r2SCAN gives BaIn2Pd2 in P4/nmm, No. 129 a reflectance (450 nm) of 43 %, a reflectance (550 nm) of 67 %, a reflectance (633 nm) of 69 % and a reflectance (650 nm) of 69 %. r2SCAN shifted to the HSE06 gap gives F6Li2Rh in P42/mnm, No. 136 a refractive index at long wavelengths of 1.70, an electronic permittivity of 2.90, a refractive index at 589 nm of 1.81, a birefringence at long wavelengths of 0.050, a birefringence at 589 nm of 0.098 and an onset of direct absorption at 1 per μm of 2.24 eV. r2SCAN predicts that Ir3Mo4Rh2 in C2/m, No. 12 has an absorption of a small sphere in water (400 to 700 nm) of 7.5 μm²/μm³ and an absorption of a small sphere in water (700 to 1350 nm) of 2.7 μm²/μm³. r2SCAN+rVV10 predicts that As2GeK2 in Ibam, No. 72 has a mean Bader basin volume (K) of 23.5 Å³, a mean Bader basin volume (Ge) of 18.1 Å³ and a mean Bader basin volume (As) of 42.9 Å³. r2SCAN gives EuGeZn in P63/mmc, No. 194 a mean Bader charge (Eu) of 1.35 e, a mean Bader charge (Zn) of -0.16 e and a mean Bader charge (Ge) of -1.18 e. r2SCAN gives AsOTiY in P4/nmm, No. 129 a volume of 17.4 Å³/atom. HSE06 gives TlGdBeF6 in P21/m a calculated least direct gap of 6.90 eV and a calculated band gap with spin-orbit coupling of 6.59 eV. HSE06 gives Ba2O5Ru in P4/mmm, No. 123 a calculated least direct gap of 1.35 eV. r2SCAN+U gives Li4MnO4 in P-1, No. 2 a site moments (Mn) of 2.48 μB. r2SCAN gives CaCuGe3Sr in Fmmm, No. 69 a permittivity at 633 nm (ε1) of 13 and a permittivity at 633 nm (ε2) of 18. r2SCAN gives C2TiV2 in R-3m, No. 166 a unscreened plasma energy of free electrons of 3.26 eV, a least unscreened plasma energy over polarisations of 3.04 eV, a lowest plasmon of 12.41 eV, a sunlight absorbed by an opaque piece of 43 %, a daylight through a 10 nm film of 21 % and a width of hyperbolic range of 0.00 eV. r2SCAN predicts that Ba3In2Rh in C2/c, No. 15 has a field gradient Vzz (Rh) of -15.8 ×10²¹ V/m², a field gradient's asymmetry (Rh) of 0.06, a field gradient Vzz (In) of -16.1 ×10²¹ V/m², a field gradient's asymmetry (In) of 0.40, a quadrupole coupling size (In) of 301 MHz and a highest NQR line (In) of 49.5 MHz.